Simulation summary

Task: estimate the LAK result for Sc3RhNi2Si3 (space group #38) (remark: doubtful: it includes the strain energy of another functional's geometry).
Answer: E_form -0.85 eV per atom

Q: What does r2SCAN give for TiNi8 (space group #139)?
A: The E_form is -0.18 eV per atom.

Task: estimate the PBEsol result for UOSe (space group #129) (remark: doubtful).
Answer: density of states within about 0.4 eV of the Fermi energy 1.735 states/eV per atom and degree of spin polarisation around EF 92.65 %

Q: What does HSE06 give for the (100) surface of HgZnTe2 (space group Pmn21) (4.4 Å film)?
A: The E_vac − E_CBM is 3.22 eV.

Q: What does MS0 give for a neutral v_Ti center (site 2 of 2) in Ti4BiN2S (space group #187) (32-atom host supercell)?
A: The density of states within about 0.4 eV of the Fermi energy is 0.507 states/eV per atom.

Task: estimate the HSE06 result for ordered ZnS0.25Te0.75(100) surface (space group #121) (film thickness 5.9 Å).
Answer: E_vac − E_CBM 3.86 eV

Q: What does r2SCAN give for ZrAuCu(11-20) surface (space group #187) (film thickness 6.7 Å)?
A: The vacuum work function is 4.38 eV.

Task: estimate the r²SCAN+D4 result for LuSbI6 (space group #5).
Answer: orientationally averaged effective hole mass (harmonic average) 1.055 m₀

Task: estimate the PBEsol result for a Mn_Mg center in MgLaAu4Zn2 (space group #166) (substitution level 1/4).
Answer: energy of substitution 1.33 eV

Q: What does HSE06 give for BaSrPtGe(11-20) surface (space group #160) (film thickness 4.4 Å)?
A: The vacuum work function is 2.75 eV.

Q: What does r2SCAN give for face-centered cubic Rh(001) surface (film thickness 5.7 Å)?
A: The average distance from each atom to its closest neighbor is 2.639 Å, the film thickness measured between the outermost atomic centers is 3.658 Å and the shortest interatomic contact is 2.639 Å.

Q: What does HSE06 give for NaIBr3(001) surface (space group #2) (film thickness 16.1 Å)?
A: The E_vac − E_VBM is 7.26 eV.